Simulation summary

TASK predicts that ScGe3 (space group Cmcm) has a mean density of states in a window of roughly ±0.2 eV centred on EF of 0.291 states/eV per atom.
HSE06 hybrid DFT gives RhTa(100) surface (space group Pmma) (film thickness 13.6 Å) a mean density of states in a window of roughly ±0.2 eV centred on EF of 0.512 states/eV per atom.
vdW-DF gives RhCoCu2Al6 (space group P3m1) a mean density of states in a window of roughly ±0.2 eV centred on EF of 0.309 states/eV per atom.
GGA-PBEsol predicts that GaTi3O (space group Cmcm) has a mean density of states in a window of roughly ±0.2 eV centred on EF of 0.648 states/eV per atom, a Hill shear modulus of 80.28 GPa, a Young's modulus E in the Hill approximation of 207.2 GPa, a VRH Poisson's ratio of 0.291, a longitudinal acoustic velocity (polycrystalline average) of 6.858 km s⁻¹ and a shear sound speed (polycrystalline) of 3.726 km s⁻¹.
DFT-LDA predicts that Al4Cu(11-20) surface (space group R-3m) (film thickness 11.2 Å) has a mean density of states in a window of roughly ±0.2 eV centred on EF of 0.397 states/eV per atom.
HSE06 hybrid DFT gives a (001) film of Ag2In (about 12 Å thick ({0001} on the underlying hexagonal axes), with Ga for the outermost In) a mean density of states in a window of roughly ±0.2 eV centred on EF of 0.219 states/eV per atom.
vdW-DF2 gives VRuGa (space group I4mm) a mean density of states in a window of roughly ±0.2 eV centred on EF of 0.516 states/eV per atom and a ⟨vF⟩ of 3.254 10⁵ m/s.
GGA-PBEsol gives AlRu3Ta2(101) surface (space group P4/mmm) (film thickness 5.9 Å) a mean density of states in a window of roughly ±0.2 eV centred on EF of 0.788 states/eV per atom.
DFT-LDA gives Sn6CuLa2(010) surface (space group Amm2) (film thickness 8.9 Å) a mean density of states in a window of roughly ±0.2 eV centred on EF of 0.512 states/eV per atom.
GGA-PBEsol gives Al8In (space group I4/mmm) a mean density of states in a window of roughly ±0.2 eV centred on EF of 0.430 states/eV per atom.
GGA-PBEsol predicts that FeIrCaGe2 (space group I-4m2) has a mean density of states in a window of roughly ±0.2 eV centred on EF of 0.708 states/eV per atom, a DOS spin polarization near EF of -53.00 %, a Hill shear modulus of 56.37 GPa, a Young's modulus E in the Hill approximation of 145.9 GPa, a C11 of 195.6 GPa and a C12 of 70.22 GPa.
rMS-RPBEl gives the (100) surface of CaAuGa (space group Imm2) (9.0 Å film) a mean density of states in a window of roughly ±0.2 eV centred on EF of 0.504 states/eV per atom.